amorphous In-Ga-Zn oxide (In:Ga:Zn = 10:1:1), O atom (neighbours Ga at 1.84 Å (which has 4 O), Zn at 1.91 Å (4 O), In at 2.13 Å (5 O), In at 2.51 Å (6 O); 2.54 Å from the defect) at an O vacancy with one H 2.5 Å away (charge -1; as H on metal; the missing O was bonded to 2 In and 1 Ga; the metals nearest to the vacant site are In at 1.4 Å, Ga at 1.6 Å, In at 2.2 Å, In at 3.2 Å and In at 3.5 Å) by LAK on r²SCAN geometries (remark: such values missed their lab check; a learned potential made the glass; metals trap two of the electrons, and in HSE06 such forms are almost never as stable as charge +1) => oxygen-17 quadrupolar coupling C_Q 3.82 MHz, electric field gradient asymmetry parameter 0.58
Mg on the Ru site at the Σ3 (111)[1-10] symmetric tilt grain boundary of CsCl-type RuAl, with 1.62 solute atoms per square nanometre by r²SCAN + Landauer transport (remark: this method missed its lab check on pure metals' clean boundaries; may not be converged) => solute contribution to the specific grain boundary resistance 0.13 fΩ m², resistance-area product 1.63 fΩ m², electron reflection coefficient R (mean) 69.4 %, Landauer conductance per unit cross-sectional area 0.4248 ×10¹⁵ S/m²
N at the coincidence interface of Ir(111) with N-terminated WC-type TaN(0001), most stable interstitial site that displaces no host atom, one solute atom per 1.02 nm², matched at 16:13 surface cells, rotated by 13.9°, TaN strained by 2.7% and 2.7% by DFT-r2SCAN (remark: not checked against measurements; an idealized interface, with no sites tried inside the TaN) => ΔE_seg from a bulk Ir interstitial site (negative = attractive) -1.46 eV
carborundum (SiC) (P6_3mc), Ni_Si at the C core of the vacancy-type Frank partial, polytype 4H, Burgers vector b = 1/4[0001], line sense ⟨11-20⟩, fault lying in (0001), best core structure located, defects 12.3 Å apart along the core by DFT-r2SCAN (remark: not checked against measurements) => core-site defect level (+1/0) above bulk E_v 0.64 eV, core-site defect level (0/-1) above bulk E_v 1.61 eV, Fermi level above the bulk VBM at which the defect in the bulk changes between charge states +1 and 0 0.33 eV, Fermi level above the bulk VBM at which the defect in the bulk changes between charge states 0 and -1 0.76 eV, Fermi level above the bulk VBM at which the defect in the bulk changes between charge states -1 and -2 2.13 eV
B-ditantalum pentoxide, interstitial As (As_i), chemical potentials referenced to the elemental phases by DFT-HSE06 (remark: a lower state may be missing; an unsure finite-size correction; not checked against measurements) => formation energy (E_F = E_g/2) 0.29 eV
indium gallium oxide (amorphous, 1 In per 2 Ga), O atom (bonded to 3 Ga; 2.79 Å from the defect) at an O vacancy (charge 0; the missing O was bonded to 3 Ga; nearest metals Ga at 1.6 Å, Ga at 1.7 Å, Ga at 2.3 Å, Ga at 2.9 Å and Ga at 3.1 Å) by DFT-r2SCAN (remark: such values missed their lab check; a learned potential made the glass) => oxygen-17 quadrupolar coupling C_Q 5.55 MHz, electric field gradient asymmetry parameter 0.14
trisilicon tetranitride (Si3N4) (P6_3/m), cleavage along a (10-10) plane decorated with H interstitials, β-Si3N4 structure, H areal density 4.53 nm⁻² (1 per primitive 2D cell), charge-neutral cell, cleaved at an interlayer spacing of 1.24 Å, both surfaces Si-terminated by DFT-r2SCAN (remark: the guest affects this cut only indirectly) => rigid decohesion energy at an opening of 0.25 Å 0.761 J/m², rigid decohesion energy at an opening of 0.45 Å 1.844 J/m², rigid decohesion energy at an opening of 0.65 Å 2.949 J/m², rigid decohesion energy at an opening of 0.9 Å 4.174 J/m², rigid decohesion energy at an opening of 1.4 Å 5.908 J/m², rigid decohesion energy at an opening of 2.2 Å 6.869 J/m²
corundum (aluminum(III) oxide), interstitial Co (Co_i), charge +2, spin 3/2, about Ci symmetry, nucleus: Al with 6 O at 1.81 to 2.08 Å, 2.84 Å from the atom with the most spin, mean of 2 alike by r²SCAN on HSE06 geometries (remark: the isotropic part lacks core polarization) => ²⁷Al isotropic hyperfine coupling constant 0.88 MHz, ²⁷Al anisotropic hyperfine constant b (A∥ = a + 2b) 0.83 MHz
aqueous [Pd(C3H2O4)(OH)(H2O)]⁻, square planar, singlet, ligand bound by 2 carboxyl O; ligand, in any protonation state: malonate by ωB97M-V/SMD//B3LYP-D4 with no outer waters => minimum Wiberg bond order between Pd and a carboxyl O of the ligand 0.31, maximum bond order (Wiberg) between Pd and a coordinated carboxyl O 0.38, Wiberg index for the palladium–hydroxide bond 0.48, Wiberg index of the palladium–water bond 0.25
hydroxylated α-cristobalite SiO2(101) (single silanols, 4.9 OH/nm²), band of the antisymmetric deformation of CH3 bonded to N (12 modes per cell) at the reacting site after the step O-H* + HfCp(NMe2)3 → O-Hf(NMe2)3* + CpH, A_cell = 1.6 nm² by DFT-PBEsol (remark: not checked against measurements; the product may have lower forms) => infrared band strength per cell for out-of-plane polarisation 31 km/mol
polar orthorhombic ZrO2 (No. 29) with 3.12% of the anions replaced by N and 1.56% of the O sites vacant to balance charge, (001) orientation, -2% equibiaxial strain, Zr32O61N2 simulation cell, homogeneous switching through the tetragonal (T) phase by DFT (LDA) (remark: not checked against measurements) => switching barrier E_b 26.0 meV per formula unit, energy difference between the reversed and initial states at fixed dopant positions 13.6 meV per formula unit, switched charge density along c divided by two (P_s) 55.8 μC/cm2
the aqueous cleavage of the Si-N bond of Si(NH2)(OH)2-N(SiH3)2 (a cluster model of silicon nitride) by H3PO4 with H3O⁺, 3 further explicit waters, etchant at 1 mol/L, its parts already together, associative path by ωB97M-V/SMD//B3LYP-D4 (remark: this method missed its lab check; probably overstates the barrier, as another protonated group would leave first; ωB97M-V's Si-N barriers are far below those from measured etch rates) => Gibbs free energy barrier at 25 °C (largest rise from the reactants or any preceding minimum) 47.9 kJ mol⁻¹, log10 k (Eyring, per bond, k in s⁻¹, 25 °C, 1 M preassociated etchant) 4.4